crystal	symmetry	case	method	remark	result
wurtzite GaN	P63mc	Li on Ga's site, net spin 1 μB at charge -1 and 0 μB at charge -2	DD-r2SCAN	-	mass-weighted displacement ΔQ between charge states -1 and -2 1.84 amu^½ Å; largest atom displacement on changing charge state, -1/-2 0.25 Å
alpha-Al2O3	-	substitutional Fe impurity at the Al site (FeAl), net spin 4 μB at charge +1 and 5 μB at charge 0, in a metastable form at charge +1	r2SCAN meta-GGA	-	mass-weighted displacement ΔQ between charge states +1 and 0 1.36 amu^½ Å; largest atom displacement on changing charge state, +1/0 0.13 Å
m-HfO2	-	substitutional As impurity at the O site (AsO), on the O site with 3 Hf neighbours at a mean 2.08 Å, net spin 0 μB at charge +7 and 1 μB at charge +6	HISS	it has rearranged away from the named sites; one charge is never the lowest (negative U); an unsure charge correction	mass-weighted displacement ΔQ between charge states +7 and +6 6.56 amu^½ Å; largest atom displacement on changing charge state, +7/+6 0.62 Å
zircon-type HfSiO4	-	substitutional P impurity at the Si site (PSi), net spin 0 μB at charge -1 and 1 μB at charge -2	HISS	it has rearranged away from the named sites; one charge is never the lowest (negative U)	mass-weighted displacement ΔQ between charge states -1 and -2 3.82 amu^½ Å; largest atom displacement on changing charge state, -1/-2 0.45 Å